Computed values

wurtzite gallium(III) nitride, pair made of Li in an interstitial position and a Mn atom occupying a Ga lattice site, charge 0, spin 5/2, about Cs symmetry, nucleus: Ga with 4 N at 1.93 to 1.96 Å, 3.14 Å from the atom with the most spin, mean of 2 alike / hybrid DFT (HSE06) (remark: the isotropic part lacks core polarization) / isotropic ⁶⁹Ga hyperfine coupling a: 6.62 MHz / axial ⁶⁹Ga hyperfine coupling b (A∥ = a + 2b): 0.59 MHz
monoclinic gallia, pair made of a Sn atom occupying a Ga lattice site and a Ca atom occupying a Ga lattice site, charge +1, spin 1/2, on the Ga site with 6 O at a mean 2.00 Å and the Ga site with 6 O at a mean 2.00 Å, about C1 symmetry, nucleus: Ga with 4 O at 1.81 to 1.90 Å, 1.9 Å from the atom with the most spin / r2SCAN on HSE06 geometries (remark: the isotropic part lacks core polarization; in a test radical the isotropic part was over 25% off the all-electron value) / isotropic ⁶⁹Ga hyperfine coupling a: -74.4 MHz / axial ⁶⁹Ga hyperfine coupling b (A∥ = a + 2b): 1.50 MHz